First-principles data

compound; symmetry; theory; result
AlGaB2N4; Cm; HSE06@PBE; calculated band gap 5.41 eV
Bi2SeS2; Pnma; r2SCAN meta-GGA; highest zone-centre vibration of the computed cell 288.3 cm⁻¹